First-principles data

According to rev-vdW-DF2, inward diffusion of B at the Si-terminated C49-TiSi2(021) surface (axes a < c < b, 1.2 B atoms/nm², from its most stable site on the surface to that up to 2.37 Å deep) (remark: not checked against measurements; the real surface would probably be partly covered by its own adatoms; the saddle leads to a state with a displaced host atom) has an overall activation barrier Ea (not ZPE-corrected) of 1.43 eV, a barrier zero-point correction ΔZPE of -0.04 eV and a frequency prefactor evaluated at 300 °C of 7.5e+12 s⁻¹.